DFT results

Formula; Symmetry; Method; Formation enthalpy [eV/atom]
Al3Nb2Pt; No. 194; PBEsol; -0.68
NbSi; No. 65; r²SCAN; -0.33